Simulation summary

- rhombohedral ordered ScTe₀.₅Se₀.₅ (101̄1) surface (R3m), top layer Se, then Sc: DFT-r2SCAN work function 4.06 eV
- Ba2MgIn6 (P-3m1), (10-11) surface, ending in half a plane of Mg over 2 In: DFT-r2SCAN work function 3.81 eV
- HfAu3 (Pmmn), (001) surface, ending in 2 Au over HfAu: DFT-r2SCAN work function 4.61 eV
- LaCu2In (Fm-3m), (100) surface, ending in half a plane of Cu over LaIn: DFT-r2SCAN work function 3.82 eV